HSE06 run on diamond cubic Si (space group Fd-3m), Zn on Si's site next to interstitial Cr, in its lowest form at each charge finished: relaxation volume in charge state -1 with the Fermi level at the valence band maximum = 9.8 Å3, Ω_rel for q = -1 with EF at the conduction-band minimum = 12.6 Å3, ∂E^f/∂ε_biax, (001) plane, tensile ε > 0, q = -1, EF = VBM = -75 meV/%, strain sensitivity of the defect formation energy under [110] uniaxial tensile stress, signed minimum over orientations (q = -1, Fermi level at VBM) = -41 meV/%, maximum strain derivative of the defect formation energy over orientations, uniaxial tension along [110], charge state -1, Fermi level at the VBM = -29 meV/%
r2SCAN run on non-crystalline In–Ga–Zn oxide with [In]:[Ga]:[Zn] = 4:1:1, O atom (bonded to 3 In and 1 Zn; 3.76 Å from the defect) at interstitial H (charge -1; as H on metal; nearest metals In at 1.8 Å, In at 3.1 Å, In at 3.4 Å, In at 3.5 Å and In at 3.5 Å) (remark: not checked against measurements; a learned potential made the glass; usually not the lowest form at this charge; without the cell's charged background, about 0.2 eV higher per unit of positive charge; with the core hole its sign may differ) finished: initial-state O 1s core-level binding energy shift relative to the O average in the defect-free film = 0.01 eV, O 1s binding energy shift without final-state effects, relative to the same atom in the absence of the defect = -0.03 eV
LC-ωPBE-D3(BJ)/SMD//B3LYP-D4 run on wet-chemical oxidation of the Ge-Ge bond in the germanium model cluster Ge(GeH₃)₂(OH)-GeH₃ by aqueous H₂O₂ containing NH₃, 1 mol dm⁻³ preassociated etchant, 3 further water molecules treated explicitly, oxidation in more than one elementary step (remark: this method missed its lab check; ωB97M-V's barriers for Ge and SiGe are far above those from measured etch rates) finished: effective activation Gibbs energy at 25 °C (maximum rise above the lowest preceding minimum, reactants included) = 129.0 kJ/mol, log10 k (Eyring, per bond, k in s⁻¹, 25 °C, 1 M preassociated etchant) = -9.8
ωB97M-V/SMD//B3LYP-D4 run on Si–H bond cleavage in SiF₃-H by NH₂O⁻ in aqueous solution, explicit solvation by 3 further H2O, 1 mol dm⁻³ etchant, by an associative mechanism (remark: this method missed its lab check) finished: electronic energy of the fourth transition state relative to the separated reactants (Si-H breaks and H transfer) = -97.2 kJ/mol, electronic energy of the product complex relative to the isolated reactants = -200.0 kJ/mol
r²SCAN-D4/SMD//B3LYP-D4 run on reaction HOCl + GeH₂(OH)(GeH₃) → HCl + GeH₂(OH)(OGeH₃) in aqueous solution, non-ionized species at 1 mol·L⁻¹ in pure water, solvent not modeled explicitly (remark: checked against only a few measurements) finished: ΔrG(25 °C) = -282.6 kJ/mol
r²SCAN+rVV10//rev-vdW-DF2 run on scission of surface-bound CCHCHCHCC into surface-bound CCHCHCHC and a carbon adatom on Pt(111) (remark: the same calculation in rev-vdW-DF2 missed its lab check) finished: activation barrier relative to the adsorbed reactant = 1.15 eV
ωB97M-V/SMD//B3LYP-D4 run on the aqueous cleavage of the Si-N bond of Si(NHSiH3)(NH2)2-NHSiH3 (a cluster model of silicon nitride) by H2F3⁻, 3 further explicit waters, etchant at 1 mol/L, associative path (remark: this method missed its lab check) finished: ΔG(separated reactants → adduct IM3) at 25 °C = -71.7 kJ/mol, Gibbs free energy change from the separated reactants to the fourth intermediate (an adduct) at 25 °C = -37.1 kJ/mol, Gibbs free energy of TS5 (H transfer) relative to the separated reactants at 25 °C = -31.0 kJ/mol, ΔG of the fifth intermediate (adduct) vs. separated reactants at 25 °C = -41.4 kJ/mol, Gibbs energy ΔG of transition state 6 (silicon–nitrogen bond cleavage) at 25 °C referenced to the reactants at infinite separation = -35.0 kJ/mol, Gibbs energy ΔG of the post-reactive complex relative to the reactants at infinite separation (25 °C) = -81.9 kJ/mol
LAK on r²SCAN geometries run on amorphous Ga-Zn-O with Ga:Zn = 1:5, Zn atom (bonded to 4 O at 1.94 to 2.10 Å), quenched sample no. 7, free of defects (remark: such values missed their lab check; a learned potential made the glass; the sign means little, as η is near 1) finished: ⁶⁷Zn quadrupole coupling C_Q (eQV_zz/h) = 26.1 MHz
PBEsol run on tetragonal (P42/nmc) ZrO2 with Sc on 12.5% of the cation sites and W on 6.25% of the cation sites, stress-free, one quasi-random Zr26Sc4W2O64 cell (remark: not checked against measurements) finished: pseudocubic lattice parameter, shortest axis = 5.057 Å, intermediate pseudocubic lattice constant = 5.078 Å, max(apc, bpc, cpc) = 5.181 Å
r2SCAN run on wurtzite AlN (space group P63mc), Li on Al's site next to Si on Al's site, in its lowest form at each charge (remark: the spin is unsure; not checked against measurements) finished: minimum eigenvalue of the elastic dipole tensor P(q = +1), electron chemical potential at the VBM (positive for a defect that expands the host) = -3.5 eV, intermediate principal value of the elastic dipole tensor (positive = expansive) for charge state +1, Fermi level at the VBM = 0.7 eV, largest elastic dipole eigenvalue at charge +1, Fermi energy at the valence-band maximum (positive if the lattice expands) = 4.4 eV
LDA on r²SCAN+rVV10 geometries run on Sn substituting for Zn at the 180° domain wall on (213̄0) in wurtzite ZnO, IDB* inversion domain boundary, kinks every 2½ unit cells, wall step by motion of these kinks, defect charge +2, 1 defect per 89 Å² of wall (remark: not checked against measurements; uncorrected for its images' field, which can attract the wall) finished: Eb to the domain wall (positive if attractive) = 0.309 eV, absolute value of the defect energy difference between the two domains = 0.001 eV
r²SCAN-D4//ωB97X-D3(BJ) run on gas-phase dissociative electron attachment e⁻ + Co(vtms)(CO)2(NO) → Co(vtms)(CO)2 + NO⁻, vtms: vinyltrimethylsilane (remark: not checked against measurements) finished: thermodynamic energy threshold E_thr at 0 K = 1.74 eV
r²SCAN+rVV10 on rescaled r²SCAN geometries run on orthorhombic TiSi₂ (space group Cmcm), C trapped at a vacancy of Ti, C coordination: 3 Si + 2 Ti (remark: not checked against measurements) finished: binding energy of interstitial carbon to the vacancy excluding ZPE (positive for attraction) = 0.62 eV, C–vacancy binding energy (relative to interstitial C, positive for attraction, with r2SCAN ZPE correction) = 0.61 eV
r2SCAN run on m-ZrO₂, complex of a Ga substitutional on Zr and a Ga substitutional on Zr (Ga_Zr–Ga_Zr), ground-state configuration in each charge state (remark: not checked against measurements) finished: minimum eigenvalue of the elastic dipole tensor P(q = -2), electron chemical potential at the VBM (positive for a defect that expands the host) = -14.1 eV, intermediate principal value of the elastic dipole tensor (positive = expansive) for charge state -2, Fermi level at the VBM = -0.2 eV, largest elastic dipole eigenvalue at charge -2, Fermi energy at the valence-band maximum (positive if the lattice expands) = 2.6 eV
HSE06-D3(BJ)//r²SCAN+rVV10 run on bare β-Si3N4(0001), reaction AlMe2* → AlMe* + Me* (further dissociation; following AlMe3 → AlMe2* + Me*; the grafted Al is bonded to three N and one Si of the surface), 1.50 nm² cell (remark: a ligand had already left the adsorbed group, unlike in the equation; the starting fragment isn't quite the equation's) finished: computed energy gap of the unreacted thin slab including surface states = 3.35 eV, E_HOMO − E_vac of the slab before the reaction step = -6.20 eV, E_LUMO of the slab vs. vacuum (before the step) = -2.85 eV, computed electronic gap of the thin slab model with its surface states in the TS structure = 2.77 eV, computed post-reaction bandgap of the thin slab with surface states included and the products still adsorbed = 1.97 eV
RPBE run on cubic InAs (space group F4̄3m), uniaxial tension along [100] superimposed on a constant hydrostatic tensile stress of 2 GPa, other stress components relaxed, stress and strain relative to the hydrostatic state finished: true stress in tension at 1% strain = 0.42 GPa, true stress in tension at 2.5% strain = 1.09 GPa, true stress in tension at 5% strain = 2.22 GPa, true stress in tension at 7.5% strain = 3.36 GPa, true stress in tension at 10% strain = 4.48 GPa, true stress in tension at 12.5% strain = 5.55 GPa
HSE06 run on rock-salt MgO, complex of a Sc substitutional on Mg and a Ga substitutional on Mg (Sc_Mg–Ga_Mg), charge +1, spin 1/2, about C2v symmetry, nucleus: Ga with 4 O at 2.02 to 2.17 Å, part of the defect and with the most spin (remark: this charge is never the stable one; the isotropic part lacks core polarization) finished: A_iso(⁶⁹Ga) = 7632 MHz, axial hyperfine coupling constant b of ⁶⁹Ga (with A∥ = a + 2b) = 21.2 MHz
ωB97M-V/C-PCM//B3LYP-D4 run on Sn-O hydrolysis step in acidic wet etching of SnO₂ (modeled by the Sn(OH)₃-OSn(OH)₃ cluster) with aqueous H₃O⁺, hydrolysis reaction, 6 additional explicit waters, etchant concentration 1 mol/L (remark: this method missed its lab check; includes the metal's uptake of water; the metal may hold too few waters; forms with a further bridge, which can be much lower, were left out) finished: ΔGRC relative to isolated reactants (T = 25 °C) = -141.5 kJ/mol, Gibbs energy of the transition state relative to the separated reactants (Sn-O breaks and 2 H transfers, 25 °C) = -66.0 kJ/mol, Gibbs energy ΔG of the post-reactive complex relative to the reactants at infinite separation (25 °C) = -111.1 kJ/mol
PBEsol run on Ru substitution for Al at the coincidence-lattice interface between RuAl(110) and O-terminated α-quartz SiO₂(0001), SiO₂ strained 1.1% and -1% to fit a 10:6 surface-cell match at 0°, antisite density one per 1.26 nm² (remark: the same calculation in r2SCAN missed its lab check; an idealized interface, with no sites tried inside the SiO2; the partner has distorted; the interface was relaxed in a higher electronic state; the conductor would break within itself first; the fracture surfaces are metastable; the bare oxygen-rich face may have a lower form) finished: antisite-induced change in W_sep per atom, Rice–Wang thermodynamic model, antisite on the RuAl fracture surface (negative if embrittling) = -0.48 eV
HISS + transition-state theory with a kT/h prefactor run on As3≡Ga• dangling bond near the Al₂O₃/In₀.₅Ga₀.₅As(110) interface, 0.8 Å into the In0.5Ga0.5As from interface 2, the lower (110) face of In0.5Ga0.5As against Al2O3, total charge 0, reaction: Ga-H → bare Ga + H in a nearby bond (remark: one path at one site in one model; the bonds that change differ from those named; not checked against measurements) finished: log10 of the ZPE-corrected forward rate constant in s⁻¹ at 125 °C = -7.7, log10 of the ZPE-corrected forward rate constant in s⁻¹ at 400 °C = 1.0
HSE06 ΔSCF on r²SCAN+rVV10 geometries run on hydroxylated (0001) slab of hexagonal La₂O₃ (OH coverage: 10.0 nm⁻²), C atom (in C4H10Al; bonded to 3 H and C; one of 2 alike) of the adsorbed product of the step O-H* + AlEt3 → O-AlEt2* + C2H6, coverage 0.83 × 10¹⁴ cm⁻² (remark: its lab check passed, but had no case like this; one of several forms of this termination; the surface is metastable, as it has a lower form; the product may have lower forms; a little less sure, as it converged slowly) finished: BE(C 1s) relative to E_vac of the surface prior to adsorption (single-line experimental calibration) = 288.82 eV
HSE06 run on N on O's site near the interface of amorphous Al2O3 on amorphous InGa3Zn2O8, 1.2 Å into the amorphous Al2O3 from interface 1, at a site bonded to 2 Al + 1 Ga (remark: one site in one model; a metastable level; not converged with the cell's size; this method missed its lab check; includes rebonding) finished: vertical CTL (+2 → +1) referenced to the VBM of a-InGa₃Zn₂O₈ = 3.53 eV, structural relaxation energy after vertical charging, q = +2 to q = +1 = 2.09 eV, mass-weighted structural difference between the equilibrium geometries in charge states +2 and +1 = 7.0 amu^½ Å
PBEsol ΔSCF on r²SCAN geometries run on ordered Hf₀.₅Zr₀.₅O₂ (space group Pc), complex of a Si substitutional on Hf and a La substitutional on Zr (Si_Hf–La_Zr), polar orthorhombic phase, Hf and Zr in alternate (001) planes, charge -1, atom: O with 1 Si at 1.65 Å, 1 Zr at 2.19 Å and 1 La at 2.40 Å, 1.7 Å from the defect (remark: such values missed their lab check) finished: oxygen 1s core-electron binding energy minus its value at the same site in the defect-free lattice = 0.36 eV, O 1s core-level shift with respect to the site-averaged pristine bulk value = 0.14 eV
ωB97X-D3(BJ) run on saddle point for the gas-phase BBr₂Cl + HCl → BBrCl₂ + HBr protonolysis reaction, via the spin-singlet route finished: breaking boron–bromine bond distance = 2.17 Å, Mayer bond order of the breaking B–Br bond = 0.82, breaking hydrogen–chlorine bond distance = 1.56 Å, Mayer bond order of the breaking H–Cl bond = 0.45, incipient B–Cl bond distance = 1.97 Å, Mayer bond order of the incipient B···Cl bond = 0.85